DFT results

DD-RSH-CAM with spin-orbit coupling gives Bi3ScO6 (space group R-3) a computed lowest direct band-to-band transition energy minus band gap in DD-RSH-CAM of 0.10 eV.
DD-RSH-CAM gives triclinic magnesium pyrovanadate a computed lowest direct band-to-band transition energy minus band gap in DD-RSH-CAM of 0.02 eV.
DD-RSH-CAM predicts that scandium vanadate (space group No. 13) has a computed lowest direct band-to-band transition energy minus band gap in DD-RSH-CAM of 0.19 eV.
DD-RSH-CAM with spin-orbit coupling gives Zn$_3$SeS$_2$ (space group No. 9) a computed lowest direct band-to-band transition energy minus band gap in DD-RSH-CAM of 0.00 eV.
DD-RSH-CAM with spin-orbit coupling predicts that ordered Mg$_{0.75}$Zn$_{0.25}$S (space group No. 215) has a computed lowest direct band-to-band transition energy minus band gap in DD-RSH-CAM of 0.00 eV.
DD-RSH-CAM with spin-orbit coupling predicts that InAl2N3 (space group Cmc21) has a computed lowest direct band-to-band transition energy minus band gap in DD-RSH-CAM of 0.00 eV.
DD-RSH-CAM with spin-orbit coupling predicts that Na6ZnS4 (space group P63mc) has a computed lowest direct band-to-band transition energy minus band gap in DD-RSH-CAM of 0.00 eV.
DD-RSH-CAM with spin-orbit coupling predicts that Bi$_3$TaO$_7$ (bismuth tantalum oxide) (space group No. 20) has a computed lowest direct band-to-band transition energy minus band gap in DD-RSH-CAM of 0.11 eV.
DD-RSH-CAM with spin-orbit coupling gives NaYP2O7 (space group P21) a computed lowest direct band-to-band transition energy minus band gap in DD-RSH-CAM of 0.02 eV.
DD-RSH-CAM with spin-orbit coupling predicts that Ba$_3$Sb$_2$O$_8$ (space group No. 166) has a computed lowest direct band-to-band transition energy minus band gap in DD-RSH-CAM of 0.00 eV.
DD-RSH-CAM with spin-orbit coupling predicts that CdIn2Se4 (space group I-42m) has a computed lowest direct band-to-band transition energy minus band gap in DD-RSH-CAM of 0.00 eV.
DD-RSH-CAM gives C$_4$H$_6$O$_3$ (space group No. 14) a computed lowest direct band-to-band transition energy minus band gap in DD-RSH-CAM of 0.08 eV.
DD-RSH-CAM with spin-orbit coupling predicts that HgBeSe$_2$ (mercury beryllium selenide) (space group No. 115) has a computed lowest direct band-to-band transition energy minus band gap in DD-RSH-CAM of 0.00 eV.
DD-RSH-CAM with spin-orbit coupling predicts that YSb$_3$Se$_6$ (space group No. 11) has a computed lowest direct band-to-band transition energy minus band gap in DD-RSH-CAM of 0.06 eV.
DD-RSH-CAM with spin-orbit coupling gives Pb$_2$MgTeO$_6$ (space group No. 225) a computed lowest direct band-to-band transition energy minus band gap in DD-RSH-CAM of 0.00 eV.
DD-RSH-CAM with spin-orbit coupling predicts that Na$_2$CdS$_2$ (sodium cadmium sulfide) (space group No. 72) has a computed lowest direct band-to-band transition energy minus band gap in DD-RSH-CAM of 0.00 eV.
DD-RSH-CAM with spin-orbit coupling gives Al$_2$HfO$_5$ (aluminum hafnium oxide) (space group No. 63) a computed lowest direct band-to-band transition energy minus band gap in DD-RSH-CAM of 0.00 eV.
DD-RSH-CAM with spin-orbit coupling predicts that CsSrI3 (space group Cmcm) has a computed lowest direct band-to-band transition energy minus band gap in DD-RSH-CAM of 0.10 eV.
DD-RSH-CAM with spin-orbit coupling predicts that inverse spinel magnesium indium oxide (space group No. 74) has a computed lowest direct band-to-band transition energy minus band gap in DD-RSH-CAM of 0.00 eV.
DD-RSH-CAM with spin-orbit coupling predicts that strontium thiocyanate (space group No. 15) has a computed lowest direct band-to-band transition energy minus band gap in DD-RSH-CAM of 0.10 eV.
DD-RSH-CAM with spin-orbit coupling predicts that Ga$_2$GeO$_5$ (space group No. 58) has a computed lowest direct band-to-band transition energy minus band gap in DD-RSH-CAM of 0.02 eV.
DD-RSH-CAM with spin-orbit coupling gives Mg$_2$CdO$_3$ (magnesium cadmium oxide) (space group No. 71) a computed lowest direct band-to-band transition energy minus band gap in DD-RSH-CAM of 0.84 eV.
DD-RSH-CAM with spin-orbit coupling gives Zr3SnO8 (space group P1) a computed lowest direct band-to-band transition energy minus band gap in DD-RSH-CAM of 0.02 eV.
DD-RSH-CAM with spin-orbit coupling gives SiAs$_4$Se$_8$ (space group No. 2) a computed lowest direct band-to-band transition energy minus band gap in DD-RSH-CAM of 0.00 eV.